When La on Si's site near the interface of SiO2 on Si0.75Ge0.25(001) strained to Si (1.7 Å into the amorphous SiO2 from interface 1, at a site bonded to 4 O) is calculated with DFT-HSE06 (remark: one site in one model; shallow levels aren't counted), the q (E_VBM ≤ EF ≤ E_CBM, Si0.75Ge0.25) is -1 e.

We ran HISS on a Si vacancy with added 4 H near the interface of pseudomorphic Si0.75Ge0.25 on Si(001) (3.4 Å into the Si0.75Ge0.25 from interface 1) (remark: one site in one model; shallow levels aren't counted) and found that its q (E_VBM ≤ EF ≤ E_CBM, Si0.75Ge0.25) is 0.00 e.